Relaxed structures from a DFT study of Al on Si's site next to a vacancy of Si in Si (Fd-3m)

They can include metastable forms and reference structures, such as a clean host or a free molecule. Learned potentials proposed many of the starting structures, and made any amorphous part.

A periodic cell (AlSi254, charge -1), relaxed in r2SCAN:
255
Lattice="-10.8885 10.8885 10.8885 10.8885 -10.8885 10.8885 10.8885 10.8885 -10.8885" pbc="T T T"
Si 6.821 9.523 -6.788
Si 12.249 9.523 -6.808
Si 9.525 12.249 -6.807
Si 10.898 5.455 -5.426
Si 8.196 8.165 -5.417
Si 5.447 10.887 -5.443
Si 5.443 16.327 -5.428
Si 9.53 4.086 -4.081
Si 6.822 6.795 -4.078
Si 12.264 6.823 -4.058
Si 4.086 9.523 -4.081
Si 6.811 12.244 -4.08
Si 4.082 14.963 -4.073
Si 14.965 4.136 -4.04
Si 9.579 9.521 -4.04
Si 16.325 2.735 -2.718
Si 10.906 2.758 -2.703
Si 8.204 5.463 -2.702
Si 5.452 8.16 -2.724
Si 2.721 10.879 -2.716
Si 8.178 10.882 -2.719
Si 5.447 13.603 -2.715
Si 2.72 16.329 -2.714
Si 13.643 5.547 -2.635
Si 10.992 8.205 -2.634
Si 4.089 1.367 -1.363
Si 9.535 1.379 -1.365
Si 14.964 1.37 -1.358
Si 6.824 4.092 -1.365
Si 4.085 6.797 -1.37
Si 1.356 9.523 -1.356
Si 6.815 9.52 -1.358
Si 4.083 12.243 -1.356
Si 1.357 14.967 -1.356
Si 12.266 4.14 -1.333
Si 9.588 6.824 -1.334
Si 5.456 0.012 0.001
Si 10.891 0.009 -0.005
Si 16.328 0.005 -0.001
Si 21.772 0.002 0.002
Si 2.723 2.726 -0.002
Si 13.615 2.743 0.005
Si 8.205 2.761 0.007
Si 5.453 5.447 -0.005
Si 2.722 8.162 -0.002
Si 8.189 8.171 0.005
Si 5.449 10.884 0
Si 2.718 13.605 0.004
Si 5.446 16.328 0.002
Si 2.717 19.051 0.003
Si 11.014 5.569 0.07
Si 4.087 -1.357 1.357
Si 9.532 -1.357 1.357
Si 14.975 -1.362 1.363
Si 20.412 -1.363 1.363
Si 1.359 1.365 1.359
Si 6.827 1.384 1.356
Si 12.253 1.371 1.358
Si 17.687 1.366 1.364
Si 4.086 4.089 1.356
Si 9.591 4.146 1.355
Si 14.958 4.113 1.377
Si 1.355 6.81 1.361
Si 6.816 6.81 1.358
Si 12.452 7 1.383
Si 4.082 9.531 1.363
Si 9.56 9.514 1.373
Si 1.351 12.247 1.365
Si 6.811 12.243 1.364
Si 4.081 14.968 1.363
Si 1.348 17.681 1.36
Si 16.341 -2.725 2.731
Si 2.72 0 2.72
Si 8.17 0.003 2.717
Si 13.614 0.004 2.718
Si 19.051 0.001 2.723
Si -0.006 2.727 2.72
Si 5.447 2.726 2.717
Si 10.89 2.729 2.723
Si 16.325 2.734 2.72
Si 8.173 5.446 2.722
Si 2.721 5.45 2.717
Si 10.895 8.128 2.746
Si -0.011 8.173 2.719
Si 5.449 8.17 2.717
Si 2.719 10.897 2.731
Si 8.18 10.88 2.718
Si -0.02 13.601 2.726
Si 5.445 13.607 2.723
Si 2.715 16.327 2.724
Si -0.006 19.048 2.724
Si 13.573 5.447 2.752
Si 6.808 -1.359 4.075
Si 12.257 -1.361 4.077
Si 4.085 1.365 4.075
Si 9.53 1.363 4.077
Si 14.973 1.364 4.085
Si 1.357 4.091 4.076
Si 6.808 4.086 4.076
Si 12.245 4.068 4.101
Si -1.374 6.811 4.08
Si 4.083 6.814 4.077
Si 9.515 6.801 4.099
Si 14.962 6.78 4.096
Si 1.352 9.533 4.085
Si 6.809 9.529 4.084
Si 12.229 9.512 4.092
Si -1.4 12.23 4.063
Si 4.078 12.266 4.1
Si 1.349 14.971 4.089
Si 6.804 14.97 4.082
Si -1.362 17.683 4.089
Si 4.078 17.694 4.08
Si 5.442 -5.441 5.444
Si 2.728 -2.716 5.448
Si 8.172 -2.721 5.436
Si 13.614 -2.726 5.443
Si 0.001 -0.001 5.443
Si 5.449 0.006 5.435
Si 10.896 0 5.436
Si -2.723 2.723 5.444
Si 2.722 2.73 5.434
Si 8.168 2.725 5.438
Si -0.006 5.449 5.442
Si 5.444 5.453 5.435
Si -2.776 8.172 5.401
Si 2.718 8.17 5.442
Si -0.018 10.898 5.439
Si 5.443 10.892 5.445
Si -2.726 13.607 5.442
Si -5.434 16.317 5.439
Si 13.608 2.712 5.458
Si 10.881 5.437 5.453
Si 8.157 8.164 5.456
Si 13.601 8.153 5.451
Si 10.886 10.887 5.456
Si 2.719 13.641 5.472
Si 9.525 -6.804 6.806
Si 6.807 -4.082 6.793
Si 12.25 -4.087 6.804
Si 9.535 -1.359 6.793
Si 4.092 -1.348 6.797
Si 1.361 1.367 6.789
Si 6.811 1.368 6.797
Si 12.248 1.352 6.815
Si -1.361 4.082 6.806
Si 4.085 4.093 6.792
Si 9.524 4.08 6.812
Si -4.086 6.806 6.807
Si 1.357 6.807 6.804
Si 6.797 6.805 6.814
Si 12.243 6.799 6.814
Si -1.393 9.528 6.777
Si 4.079 9.531 6.806
Si 9.521 9.526 6.813
Si -4.095 12.238 6.786
Si 1.349 12.265 6.81
Si 6.8 12.256 6.808
Si 13.614 -5.461 8.149
Si 5.447 2.737 8.149
Si -0.017 8.171 8.149
Si 10.888 -8.164 8.167
Si 8.158 -5.439 8.167
Si 5.464 -2.706 8.157
Si 10.884 -2.724 8.165
Si 2.731 0.025 8.153
Si 8.178 0.003 8.151
Si 0.004 2.716 8.165
Si 10.885 2.718 8.173
Si -2.721 5.445 8.168
Si 2.72 5.442 8.164
Si 8.163 5.442 8.173
Si -5.445 8.17 8.169
Si 5.435 8.166 8.172
Si 10.885 8.164 8.174
Si -8.162 10.888 8.169
Si -2.722 10.899 8.16
Si 2.716 10.896 8.163
Si 8.159 10.892 8.172
Si -5.433 13.611 8.16
Si 9.52 -9.521 9.529
Si 6.786 -6.787 9.531
Si 12.248 -6.802 9.526
Si 9.513 -4.075 9.531
Si 6.798 -1.323 9.504
Si -1.344 1.344 9.53
Si 4.118 1.358 9.499
Si 9.519 1.359 9.527
Si -4.078 4.077 9.529
Si 1.368 4.071 9.53
Si 6.803 4.076 9.527
Si -6.804 6.805 9.529
Si -1.358 6.804 9.527
Si 4.079 6.801 9.532
Si 9.523 6.802 9.532
Si -9.529 9.53 9.529
Si -4.079 9.534 9.526
Si 1.352 9.53 9.518
Si 6.8 9.527 9.532
Si 4.086 -3.903 9.633
Si 1.55 -1.359 9.634
Si 8.154 -8.155 10.891
Si 5.42 -5.405 10.893
Si 10.882 -5.438 10.885
Si 8.133 -2.711 10.877
Si 5.242 -0.194 10.867
Si 0.039 -0.024 10.884
Si 10.877 -0.005 10.892
Si -2.712 2.711 10.89
Si 2.734 2.693 10.874
Si 8.102 2.659 10.894
Si 0.006 5.439 10.885
Si 5.439 5.434 10.891
Si 10.865 5.421 10.894
Si -2.719 8.168 10.886
Si 2.717 8.167 10.886
Si 8.16 8.163 10.893
Al 3.406 -2.039 11.573
Si 9.516 -6.796 12.248
Si 9.504 -1.366 12.245
Si 6.679 1.237 12.181
Si 1.382 1.323 12.247
Si 9.487 4.044 12.242
Si -1.351 4.072 12.247
Si 4.078 4.062 12.244
Si -4.079 6.803 12.247
Si 6.767 -4.061 12.255
Si 1.365 6.8 12.25
Si 6.802 6.796 12.254
Si 5.255 -2.725 13.502
Si 2.717 -0.18 13.502
Si 8.15 -5.429 13.608
Si 8.105 -0.02 13.584
Si 0.016 2.705 13.607
Si 5.426 2.665 13.583
Si -2.717 5.438 13.609
Si 2.729 5.435 13.608
Si 8.157 5.426 13.614
Si -5.444 8.164 13.608
Si 0.005 8.166 13.606
Si 6.7 -1.401 14.884
Si 4.048 1.258 14.884
Si 6.801 -6.8 14.973
Si -1.355 1.356 14.971
Si 6.787 4.047 14.953
Si 1.367 4.07 14.968
Si -1.355 6.802 14.966
Si 4.089 6.797 14.974
Si 5.428 -0.018 16.307
Si -2.721 2.721 16.332
Si 2.727 2.669 16.289
Si 0.004 5.438 16.33
Si 4.076 -1.367 17.69
Si 1.362 1.358 17.694
Si 4.084 4.052 17.666

A periodic cell (AlSi254, charge -1, net moment 2 μB), relaxed in HSE06:
255
Lattice="-10.8781 10.8781 10.8781 10.8781 -10.8781 10.8781 10.8781 10.8781 -10.8781" pbc="T T T"
Si 9.519 9.515 -9.515
Si 10.876 8.153 -8.152
Si 8.159 10.876 -8.156
Si 9.523 6.79 -6.785
Si 14.952 6.802 -6.793
Si 6.818 9.513 -6.779
Si 12.24 9.513 -6.792
Si 9.519 12.234 -6.796
Si 10.894 5.455 -5.407
Si 8.192 8.16 -5.405
Si 5.441 10.876 -5.438
Si 5.439 16.314 -5.434
Si 9.521 4.082 -4.077
Si 6.812 6.79 -4.074
Si 4.082 9.515 -4.078
Si 6.801 12.233 -4.078
Si 4.079 14.954 -4.076
Si 14.952 4.134 -4.024
Si 12.258 6.82 -4.031
Si 9.573 9.513 -4.024
Si 16.314 2.725 -2.717
Si 10.894 2.751 -2.703
Si 8.19 5.456 -2.703
Si 5.445 8.153 -2.721
Si 2.719 10.875 -2.717
Si 8.164 10.875 -2.717
Si 5.439 13.593 -2.716
Si 13.644 5.546 -2.613
Si 10.985 8.206 -2.612
Si 9.522 1.373 -1.369
Si 14.952 1.365 -1.357
Si 1.361 4.079 -1.362
Si 6.812 4.084 -1.369
Si 17.678 4.076 -1.361
Si 4.08 6.788 -1.37
Si 1.356 9.518 -1.357
Si 6.804 9.513 -1.357
Si 4.078 12.235 -1.356
Si 9.515 12.239 -1.361
Si 1.357 14.957 -1.358
Si 12.259 4.127 -1.339
Si 9.567 6.821 -1.338
Si 5.449 0.01 -0.001
Si 10.876 0.006 -0.006
Si 16.314 0.002 0.001
Si 2.722 2.718 -0.003
Si 13.602 2.735 0.006
Si 8.192 2.753 0.001
Si 5.445 5.437 -0.006
Si 10.985 5.546 0.047
Si 2.72 8.155 -0.003
Si 8.174 8.164 0.006
Si 5.441 10.875 0.001
Si 2.716 13.596 0.003
Si 2.716 19.033 0.002
Si 4.082 -1.356 1.358
Si 9.519 -1.357 1.357
Si 14.961 -1.362 1.363
Si 1.363 1.357 1.359
Si 6.818 1.379 1.355
Si 12.24 1.365 1.355
Si 17.676 1.36 1.363
Si -1.357 4.075 1.36
Si 4.082 4.08 1.357
Si 9.573 4.134 1.354
Si 14.962 4.095 1.365
Si 1.356 6.801 1.359
Si 6.804 6.801 1.355
Si 12.401 6.961 1.378
Si 4.077 9.522 1.363
Si 9.535 9.523 1.365
Si 1.353 12.239 1.365
Si 6.799 12.237 1.363
Si 4.076 14.958 1.363
Si 1.349 17.666 1.361
Si 5.436 -2.719 2.722
Si 16.327 -2.721 2.73
Si 2.72 -0.003 2.722
Si 8.159 0.003 2.718
Si 13.598 0.002 2.717
Si 0.003 2.715 2.72
Si 5.441 2.72 2.718
Si 10.88 2.726 2.717
Si 16.316 2.724 2.719
Si -2.715 5.436 2.72
Si 2.719 5.441 2.716
Si 8.164 5.442 2.717
Si 13.594 5.448 2.731
Si -0.007 8.163 2.718
Si 5.441 8.159 2.717
Si 10.887 8.154 2.731
Si 2.718 10.888 2.73
Si 8.163 10.877 2.719
Si -0.015 13.593 2.728
Si 5.437 13.598 2.722
Si -2.725 16.303 2.728
Si 2.713 16.315 2.726
Si 6.798 -1.357 4.08
Si 12.241 -1.361 4.077
Si 4.082 1.359 4.08
Si 9.52 1.363 4.075
Si 14.96 1.359 4.079
Si -4.078 4.079 4.081
Si 1.359 4.082 4.077
Si 6.802 4.081 4.075
Si 12.237 4.076 4.08
Si -1.366 6.8 4.077
Si 4.078 6.803 4.077
Si 9.515 6.798 4.08
Si 14.966 6.788 4.073
Si 1.353 9.524 4.081
Si 6.799 9.521 4.079
Si 12.226 9.526 4.074
Si -1.392 12.222 4.063
Si 4.074 12.257 4.099
Si 1.35 14.962 4.093
Si 6.794 14.959 4.083
Si 5.436 -5.436 5.445
Si 8.161 -2.719 5.438
Si 13.6 -2.723 5.438
Si 0.002 -0.003 5.445
Si 5.438 -0.001 5.444
Si 10.881 0 5.435
Si -2.719 2.718 5.44
Si 2.72 2.722 5.437
Si 8.159 2.72 5.438
Si 13.598 2.718 5.442
Si -0.003 5.443 5.438
Si 5.439 5.442 5.435
Si 10.877 5.438 5.438
Si -2.776 8.163 5.383
Si 2.716 8.162 5.438
Si 8.156 8.159 5.442
Si 13.593 8.154 5.422
Si -0.015 10.887 5.435
Si 5.437 10.881 5.44
Si 10.874 10.878 5.444
Si -2.723 13.595 5.437
Si -5.431 16.303 5.435
Si 2.725 -2.714 5.455
Si 2.72 13.631 5.473
Si 9.518 -6.799 6.799
Si 6.799 -4.08 6.796
Si 12.239 -4.082 6.798
Si 4.083 -1.355 6.816
Si 9.521 -1.36 6.795
Si 1.358 1.361 6.795
Si 6.8 1.361 6.799
Si 12.237 1.358 6.802
Si -1.36 4.08 6.799
Si 4.079 4.082 6.795
Si 9.518 4.079 6.8
Si -4.082 6.8 6.793
Si 1.357 6.8 6.798
Si 6.796 6.798 6.802
Si 12.239 6.8 6.794
Si -1.395 9.516 6.764
Si 4.076 9.521 6.8
Si 9.514 9.518 6.802
Si -4.096 12.221 6.767
Si 6.794 12.241 6.801
Si 1.35 12.252 6.804
Si 13.602 -5.459 8.139
Si -0.021 8.163 8.139
Si -2.725 10.886 8.144
Si -5.431 13.593 8.144
Si 8.157 -5.439 8.158
Si 5.449 -2.724 8.169
Si 10.878 -2.722 8.159
Si 2.714 0.013 8.167
Si 8.163 0 8.156
Si -0.001 2.719 8.158
Si 5.439 2.724 8.156
Si 10.875 2.718 8.163
Si -2.721 5.443 8.156
Si 2.717 5.439 8.159
Si 8.157 5.436 8.162
Si 13.595 5.439 8.158
Si -5.442 8.163 8.152
Si 5.435 8.159 8.161
Si 10.878 8.156 8.159
Si -8.154 10.876 8.152
Si 2.713 10.884 8.157
Si 8.154 10.879 8.162
Si 9.513 -4.078 9.52
Si 6.792 -1.352 9.507
Si 4.087 1.353 9.507
Si 9.512 1.357 9.52
Si -4.082 4.082 9.518
Si 1.361 4.074 9.52
Si 6.796 4.073 9.52
Si -6.8 6.801 9.516
Si -1.361 6.8 9.516
Si 4.078 6.796 9.521
Si 9.517 6.796 9.52
Si -9.516 9.518 9.516
Si -4.078 9.524 9.512
Si 1.349 9.519 9.508
Si 6.796 9.517 9.522
Si -6.794 12.24 9.512
Si 4.096 -3.917 9.682
Si 1.524 -1.341 9.682
Si 8.161 -8.16 10.879
Si 5.45 -5.431 10.874
Si 10.877 -5.439 10.876
Si 8.141 -2.725 10.874
Si 5.276 -0.164 10.859
Si 0.008 0.011 10.873
Si 10.871 -0.003 10.883
Si -2.722 2.722 10.879
Si 2.715 2.701 10.874
Si 8.102 2.663 10.883
Si -5.443 5.441 10.879
Si 0 5.439 10.876
Si 5.436 5.432 10.883
Si 10.858 5.419 10.883
Si -2.721 8.162 10.875
Si 2.715 8.16 10.875
Si 8.157 8.155 10.882
Si -10.876 10.875 10.879
Al 3.409 -2.025 11.574
Si 6.792 -4.091 12.246
Si 9.502 -1.365 12.233
Si 6.691 1.252 12.191
Si 1.347 1.353 12.246
Si 9.483 4.045 12.236
Si -1.364 4.082 12.238
Si 4.073 4.063 12.233
Si -4.082 6.803 12.237
Si 1.362 6.796 12.238
Si 6.8 6.792 12.244
Si 5.276 -2.739 13.434
Si 2.698 -0.162 13.436
Si 8.11 -0.021 13.577
Si -0.004 2.724 13.598
Si 5.417 2.671 13.577
Si -2.724 5.442 13.598
Si 2.724 5.432 13.596
Si 0.001 8.159 13.595
Si 4.032 1.252 14.85
Si 6.691 -1.407 14.85
Si 6.782 4.047 14.941
Si -1.36 1.362 14.96
Si 1.361 4.073 14.956
Si -1.358 6.798 14.956
Si 4.084 6.792 14.959
Si 5.417 -0.021 16.269
Si -2.722 2.72 16.318
Si 2.724 2.663 16.261
Si 0.003 5.436 16.316
Si 4.076 4.045 17.643
Si 4.073 -1.365 17.661
Si 1.361 1.357 17.671
Si 0.003 2.718 19.034
Si -1.358 1.358 20.396

A periodic cell (AlSi254, charge -1), relaxed in HSE06:
255
Lattice="-10.8781 10.8781 10.8781 10.8781 -10.8781 10.8781 10.8781 10.8781 -10.8781" pbc="T T T"
Si 6.804 9.517 -6.796
Si 12.235 9.515 -6.824
Si 9.514 12.237 -6.808
Si 6.794 14.96 -6.79
Si 10.88 10.873 -5.459
Si 8.175 8.152 -5.437
Si 5.442 10.882 -5.443
Si 8.159 13.592 -5.44
Si 5.446 16.29 -5.389
Si 14.948 4.116 -4.074
Si 6.817 6.791 -4.076
Si 12.225 6.787 -4.133
Si 4.083 9.516 -4.083
Si 9.554 9.51 -4.074
Si 6.814 12.225 -4.073
Si 4.084 14.932 -4.047
Si 5.451 2.725 -2.72
Si 16.297 2.746 -2.718
Si 10.893 2.76 -2.704
Si 8.199 5.454 -2.704
Si 13.588 5.508 -2.717
Si 10.946 8.149 -2.717
Si 5.449 8.156 -2.725
Si 2.718 10.866 -2.715
Si 8.185 10.859 -2.718
Si 5.45 13.571 -2.702
Si 2.717 16.309 -2.707
Si 4.085 1.37 -1.359
Si 9.53 1.383 -1.363
Si 14.943 1.379 -1.358
Si 20.355 1.397 -1.354
Si 6.821 4.092 -1.363
Si 17.579 4.173 -1.352
Si 4.082 6.799 -1.367
Si 6.818 9.505 -1.358
Si 9.612 12.141 -1.352
Si 1.353 14.947 -1.354
Si 6.836 14.916 -1.354
Si 4.089 17.666 -1.355
Si 12.249 4.147 -1.338
Si 9.585 6.811 -1.338
Si 4.083 12.217 -1.35
Si 5.461 0.022 -0.002
Si 10.888 0.014 -0.007
Si 16.3 0.012 0.003
Si 21.731 0.021 -0.004
Si 2.719 2.73 -0.005
Si 8.22 2.782 0.008
Si 13.597 2.755 0.003
Si 18.975 2.778 -0.004
Si 5.452 5.45 -0.007
Si 2.718 8.155 0
Si 8.193 8.158 0.003
Si 5.451 10.862 0.003
Si 8.216 13.536 -0.004
Si 2.716 13.583 0
Si 5.459 16.292 -0.004
Si 2.716 19.034 -0.003
Si 11.056 5.617 0.076
Si 1.355 1.366 1.349
Si 6.836 1.397 1.348
Si 4.084 4.093 1.348
Si 1.345 17.663 1.348
Si 14.952 -1.357 1.364
Si 12.243 1.379 1.358
Si 17.656 1.381 1.36
Si 14.924 4.142 1.37
Si 9.615 4.176 1.353
Si 1.35 6.803 1.362
Si 6.818 6.804 1.358
Si 12.513 7.075 1.415
Si 4.081 9.513 1.364
Si 9.581 9.485 1.37
Si 1.349 12.223 1.354
Si 6.819 12.218 1.36
Si 4.083 14.943 1.352
Si 16.316 -2.723 2.722
Si 2.718 0.003 2.701
Si 8.174 0.01 2.702
Si 13.596 0.01 2.719
Si 19.024 0.009 2.711
Si -0.007 2.721 2.71
Si 5.448 2.736 2.702
Si 10.887 2.739 2.724
Si 16.3 2.754 2.709
Si 2.718 5.443 2.715
Si 8.178 5.448 2.724
Si -0.016 8.161 2.721
Si 5.448 8.158 2.719
Si 2.715 10.877 2.722
Si 8.193 10.861 2.709
Si -0.023 13.576 2.708
Si 5.447 13.585 2.711
Si 2.714 16.306 2.703
Si -0.012 19.032 2.703
Si 13.571 5.466 2.774
Si 10.905 8.133 2.774
Si 6.812 -1.356 4.048
Si 4.082 1.374 4.048
Si 12.241 -1.358 4.076
Si 9.524 1.369 4.071
Si 14.957 1.375 4.077
Si 1.355 4.08 4.071
Si 6.807 4.085 4.071
Si 12.235 4.078 4.107
Si -1.38 6.796 4.076
Si 4.08 6.802 4.076
Si 9.516 6.797 4.107
Si 14.974 6.757 4.141
Si 1.349 9.521 4.082
Si 6.813 9.518 4.077
Si 12.195 9.535 4.14
Si -1.393 12.218 4.063
Si 4.077 12.244 4.082
Si 9.52 12.233 4.088
Si 1.347 14.942 4.055
Si 6.797 14.954 4.07
Si -1.376 17.665 4.055
Si 4.075 17.675 4.054
Si 2.721 -2.717 5.41
Si 8.156 -2.717 5.425
Si 13.598 -2.723 5.437
Si 5.46 0.021 5.387
Si 10.878 0.001 5.434
Si 2.722 2.717 5.425
Si 8.161 2.722 5.435
Si -0.009 5.435 5.435
Si 5.439 5.44 5.434
Si -2.749 8.158 5.427
Si 2.715 8.16 5.437
Si -0.014 10.887 5.438
Si 5.442 10.882 5.435
Si -2.727 13.591 5.435
Si 2.713 13.615 5.442
Si 8.153 13.598 5.438
Si -5.431 16.303 5.438
Si -0.014 16.304 5.404
Si 5.434 16.32 5.42
Si 13.596 2.714 5.458
Si 10.872 5.433 5.464
Si 8.152 8.158 5.458
Si 13.593 8.155 5.453
Si 10.851 10.886 5.489
Si 4.105 -1.334 6.725
Si 9.501 -6.792 6.804
Si 6.785 -4.077 6.778
Si 12.233 -4.084 6.794
Si 9.515 -1.36 6.789
Si 1.362 1.346 6.778
Si 12.234 1.35 6.809
Si 6.8 1.362 6.786
Si -1.353 4.062 6.804
Si 4.079 4.076 6.789
Si 9.512 4.074 6.812
Si -4.07 6.79 6.819
Si 1.355 6.795 6.794
Si 6.788 6.796 6.809
Si 12.237 6.798 6.815
Si -6.805 9.513 6.811
Si -1.374 9.517 6.79
Si 4.077 9.523 6.795
Si 9.492 9.523 6.831
Si -4.088 12.23 6.79
Si 1.351 12.256 6.802
Si 6.785 12.253 6.805
Si -1.36 14.958 6.79
Si 5.43 -2.684 8.112
Si 2.755 -0.009 8.112
Si 8.15 -0.007 8.148
Si 5.431 2.712 8.148
Si 10.865 -8.144 8.168
Si 8.131 -5.424 8.158
Si 13.598 -5.443 8.151
Si 10.868 -2.725 8.154
Si 0.014 2.692 8.158
Si 10.868 2.708 8.169
Si -2.705 5.426 8.169
Si 2.713 5.429 8.154
Si 8.146 5.429 8.169
Si -5.435 8.159 8.168
Si -0.005 8.16 8.151
Si 5.426 8.158 8.164
Si 10.869 8.157 8.171
Si -8.159 10.883 8.168
Si -2.714 10.891 8.158
Si 2.716 10.889 8.153
Si 8.132 10.89 8.176
Si 12.23 -6.786 9.522
Si 9.495 -4.07 9.52
Si 3.881 -3.79 9.486
Si 1.648 -1.557 9.485
Si 12.229 -1.37 9.519
Si 6.768 -1.343 9.501
Si 4.095 1.33 9.501
Si 9.499 1.347 9.519
Si 1.369 4.057 9.52
Si 6.785 4.061 9.519
Si -1.348 6.792 9.522
Si 4.069 6.791 9.519
Si 9.507 6.793 9.524
Si -4.07 9.525 9.519
Si 1.36 9.522 9.511
Si 6.777 9.523 9.529
Si 10.864 -5.429 10.877
Si 5.287 -5.275 10.861
Si 8.117 -2.716 10.87
Si 0.164 -0.152 10.861
Si 5.245 -0.193 10.872
Si 10.86 -0.015 10.877
Si 8.085 2.647 10.886
Si 2.722 2.679 10.87
Si 0.01 5.426 10.878
Si 5.423 5.422 10.877
Si 10.849 5.411 10.88
Si -2.71 8.159 10.874
Si 2.715 8.158 10.878
Si 8.143 8.156 10.878
Al 3.616 -1.824 12.075
Si 9.505 -6.794 12.235
Si 6.761 -4.074 12.247
Si 9.49 -1.37 12.235
Si 6.673 1.235 12.194
Si 1.365 1.322 12.247
Si 9.472 4.033 12.226
Si -1.356 4.067 12.235
Si 4.068 4.051 12.235
Si -4.074 6.795 12.228
Si 1.364 6.79 12.24
Si 6.783 6.788 12.232
Si -6.791 9.527 12.224
Si -1.346 9.523 12.227
Si 9.504 9.523 12.23
Si 8.14 -5.441 13.586
Si 5.353 -2.77 13.585
Si 2.669 -0.086 13.584
Si 8.104 -0.025 13.585
Si -0.003 2.701 13.586
Si 5.414 2.666 13.585
Si -2.719 5.433 13.588
Si 2.721 5.424 13.599
Si 8.136 5.417 13.586
Si -5.436 8.158 13.579
Si 0.004 8.158 13.593
Si 6.736 -1.394 14.928
Si 4.044 1.297 14.928
Si 6.779 4.046 14.941
Si -1.36 6.794 14.949
Si 1.357 4.06 14.954
Si 4.082 6.789 14.96
Si 5.425 -0.014 16.312
Si 2.719 2.691 16.305
Si -0.005 5.431 16.313
Si 1.35 1.369 17.697
Si 4.077 4.066 17.668
Si 1.348 -1.35 20.401
